r2SCAN gives SrAl2O4 (space group P6322) (remark: without LO-TO splitting) a top zone-centre optical mode of 1031 1/cm.
PBEsol predicts that InAl2As3 (space group I-4m2, tetragonal) (remark: without LO-TO splitting) has a top zone-centre optical mode of 367 1/cm.
PET-OMAD-S (machine-learned potential) predicts that MgRhZn (space group I4mm, tetragonal) (remark: without LO-TO splitting) has a top zone-centre optical mode of 297 1/cm.
PBEsol gives Ca2BeN2 (space group I4/mmm, tetragonal) (remark: without LO-TO splitting) a top zone-centre optical mode of 1208 1/cm.
PBEsol predicts that B2 PtAl (space group Pm-3m, cubic) (remark: without LO-TO splitting) has a top zone-centre optical mode of 226 1/cm.
PBEsol predicts that Sr2H2O2ClBr (space group P3m1, trigonal) (remark: without LO-TO splitting) has a top zone-centre optical mode of 3625 1/cm.
PET-MAD-S 1.6+D3(BJ) (machine-learned potential) gives ordered InSe0.75S0.25 (space group R3m, rhombohedral) (remark: without LO-TO splitting) a top zone-centre optical mode of 276 1/cm.
PBEsol predicts that CuCNSe (space group R3m, rhombohedral) (constrained to the CuCNS lattice) (remark: without LO-TO splitting) has a top zone-centre optical mode of 2251 1/cm.